First-principles data

[hybrid DFT (HSE06)] wurtzite GaN, nearest-neighbor Mg_Ga–V_N pair, charge +1, spin 1/2, about Cs symmetry, nucleus: Ga with 4 N at 1.93 to 1.98 Å, 3.06 Å from the atom with the most spin, mean of 2 alike, the lower in isotropic coupling's size of 2 such (remark: this charge is never the stable one; rough, as it's sensitive to the k-mesh; the isotropic part lacks core polarization): gallium-69 contact hyperfine constant = 21.2 MHz, axial hyperfine coupling constant b of ⁶⁹Ga (with A∥ = a + 2b) = 1.75 MHz